r2SCAN+rVV10 run on tetragonal Al2SbAs (space group P-4m2), ruthenium interstitial, an ordered alloy finished: minimum Ru–Al interatomic distance in charge state +2 = 2.68 Å, minimum Ru–Al interatomic distance in charge state +1 = 2.62 Å, minimum Ru–Al interatomic distance in charge state 0 = 2.62 Å